Simulation summary

We ran HSE06@PBE on a (1 0 0)-oriented surface of orthorhombic AlGa2P3 [Imm2] (d_slab = 7.7 Å) and found that its calculated Eg (direct) is 2.255 eV.